## tetragonal La<sub>4</sub>Ni<sub>6</sub>Au<sub>2</sub>SiGe<sub>7</sub> (space group I-42m, tetragonal)
r2SCAN+rVV10 results
volume: 17.6 Å³ per atom

## tetragonal ordered Si<sub>0.5</sub>Ge<sub>0.5</sub> (space group P-4m2, tetragonal)
SCAN results
volume: 21.2 Å³ per atom

## tetragonal ordered Cd<sub>0.8</sub>Hg<sub>0.2</sub>Se (space group I-4, tetragonal)
mBJ results
mean electron effective mass: 0.15 electron masses

## tetragonal CrAu<sub>8</sub> (space group I4/mmm, tetragonal)
DFT (PBEsol) results
formation energy: 0.03 eV per atom